Task: estimate the r2SCAN+rVV10 result for the monoclinic Cu<sub>8</sub>AgPt<sub>3</sub>(001) surface in C2/m (19.2 Å thick film).
Answer: near-Fermi-level density of states (DOS, window half-width ≈ 0.2 eV) 0.332 states/eV per atom

Q: What does DFT-LDA give for tetragonal Ga<sub>3</sub>MgCa in I-4m2?
A: The calculated bandgap energy is 0.00 eV.

Q: What does r2SCAN+SOC give for the trigonal Ga<sub>2</sub>Zn<sub>2</sub>MgBa(11-20) surface in P-3m1 (8.8 Å thick film)?
A: The electron work function is 3.44 eV.

Q: What does DFT-LDA give for hexagonal ZrO in P-62m?
A: The near-Fermi-level density of states (DOS, window half-width ≈ 0.4 eV) is 0.116 states/eV per atom.

Q: What does HSE06 hybrid DFT give for the (010) surface of Gd2Si2O7 in P21/c (5.5 Å film)?
A: The IP is 6.91 eV.

Task: estimate the r2SCAN+D4 result for the Sb<sub>Te</sub> defect in orthorhombic CdMgSTe in Pmm2 (1 out of 8).
Answer: total magnetic moment per cell 1 μ_B and largest single-site spin moment (m<sub>max</sub>) 0.297 μ_B

Task: estimate the optB88-vdW result for the In<sub>Pt</sub> (q = 0) defect (8-fold site) in hexagonal In<sub>6</sub>Pt<sub>4</sub>Ba in P-6m2 (33 atoms per supercell).
Answer: near-Fermi-level density of states (DOS, window half-width ≈ 0.4 eV) 0.357 states/eV per atom

Q: What does r2SCAN+SOC give for the orthorhombic Ir<sub>3</sub>B<sub>2</sub>(010) surface in Fdd2 (12.0 Å thick film)?
A: The calculated bandgap energy is 0.00 eV.

Q: What does DFT (PBEsol) give for Pd substituting for Ru in RuIr3Co3 in P63/m (1 in 4) (remark: doubtful)?
A: The total magnetic moment per cell is 16.71 μ_B.

Task: estimate the DFT (PBEsol) result for the Pb<sub>Na</sub> defect in rhombohedral Au<sub>3</sub>Na<sub>2</sub>KAs<sub>2</sub> in R-3m (1 out of 8).
Answer: substitution energy 1.39 eV

Q: What does r2SCAN meta-GGA give for the orthorhombic Pt<sub>2</sub>YLa(110) surface in Amm2 (10.2 Å thick film)?
A: The average nearest-neighbor distance ⟨d<sub>NN</sub>⟩ is 2.880 Å, the film thickness (nucleus to nucleus) is 8.842 Å and the shortest interatomic distance is 2.797 Å.

In experiments on bulk BiCsS2 (β, CsSbS2 type, P21/c), the band gap is 1.43 eV.
Q: What does r2SCAN meta-GGA give for the β-BiCsS<sub>2</sub>(001) surface in P2<sub>1</sub>/c (7.2 Å thick film)?
A: The calculated bandgap energy is 2.23 eV.

Q: What does r2SCAN meta-GGA give for orthorhombic Ni<sub>5</sub>Pt<sub>5</sub>Co<sub>2</sub>Fe<sub>4</sub> in Amm2?
A: The lattice parameter a is 3.741 Å, the unit-cell parameter b is 7.503 Å and the c is 14.38 Å.

Task: estimate the WC result for monoclinic V<sub>10</sub>NbTa in C2/m.
Answer: near-Fermi-level density of states (DOS, window half-width ≈ 0.4 eV) 1.569 states/eV per atom

Q: What does HSE06 hybrid DFT give for the tetragonal Zn<sub>3</sub>TiSc<sub>2</sub>(110) surface in P4/mmm (13.7 Å thick film) (remark: doubtful: it includes the strain energy of another functional's geometry)?
A: The E<sub>surf</sub> is 1.60 J/m².

Task: estimate the DFT (PBEsol) result for La3AgO6 in P2/m (remark: doubtful).
Answer: electron band mass 1.79 m_e

Task: estimate the optPBE-vdW result for the orthorhombic GeSi<sub>3</sub>C<sub>3</sub>Sn(010) surface in Amm2 (17.2 Å thick film).
Answer: calculated bandgap energy 0.00 eV

Task: estimate the LC-ωPBE result for rhombohedral Sn<sub>3</sub>Ge<sub>7</sub>Si<sub>6</sub> in R3m.
Answer: calculated largest spacing between adjacent energy levels near the Fermi level 4.243 eV and calculated energy gap between occupied and unoccupied states 4.243 eV

Task: estimate the HSE12s result for the rhombohedral Ni<sub>3</sub>PtSc<sub>4</sub>(11-20) surface in R-3m (8.9 Å thick film) (remark: doubtful: it includes the strain energy of another functional's geometry).
Answer: E<sub>surf</sub> 1.32 J/m²

Task: estimate the vdW-DF result for orthorhombic BaAsF in Cmcm (remark: doubtful).
Answer: near-Fermi-level density of states (DOS, window half-width ≈ 0.2 eV) 0.166 states/eV per atom

Q: What does DFT-LDA give for the (001) surface of NbGa in I41/amd (14.8 Å film)?
A: The electron work function is 4.11 eV.

Q: What does r2SCAN meta-GGA give for a vanadium atom occupying a lead lattice site in tetragonal PbSe<sub>2</sub> in I4/mcm (x_V = 25%)?
A: The lattice parameter a is 6.311 Å, the c is 7.556 Å, the doped-site bond distance d<sub>avg</sub>, averaged over the 8 nearest neighbours is 2.843 Å and the lattice volume change on a per-atom basis is -8.051 %.

Task: estimate the r2SCAN meta-GGA result for the trigonal Ga<sub>2</sub>Au<sub>2</sub>ScY(11-20) surface in P-3m1 (6.6 Å thick film).
Answer: electron work function 4.34 eV

Task: estimate the HISS result for the hexagonal Co<sub>3</sub>FeY<sub>2</sub>(10-10) surface in P6<sub>3</sub>/mmc (4.4 Å thick film).
Answer: calculated bandgap energy 0.00 eV